Computed values

GGA-PBE predicts that KFeF3 (potassium iron(II) fluoride) (space group Pm-3m) (remark: not the ground state) has a largest local spin magnetic moment μ_spin of 3.355 Bohr magnetons. Measurements on it find an ordered moment of 4.4 μB (perovskite, for Fe, neutron diffraction).